According to HSE06, Au$_{Si}$ in 3C-SiC (3C polytype, charge -1, spin 1, about C3v symmetry, nucleus: Si with 4 C at 1.82 to 1.90 Å, 3.06 Å from the atom with the most spin, mean of 3 alike) (remark: the ground state is unsure; the isotropic part lacks core polarization) has a principal ²⁹Si hyperfine value (smallest in size) of -5.59 MHz, a principal ²⁹Si hyperfine value (middle in size) of -5.68 MHz and a principal ²⁹Si hyperfine value (largest in size) of -7.10 MHz.

At the ωB97M-V//ωB97X-D3(BJ) level, the product complex of the gas-phase protolysis Rh(EtCp)(chd) + HBr → Rh(chd)Br + EtCpH (singlet; EtCpH: 1-ethylcyclopentadiene, chd: 1,3-cyclohexadiene) (remark: not checked against measurements) shows an enthalpy at 298 K relative to the separated reactants of -35.4 kJ/mol.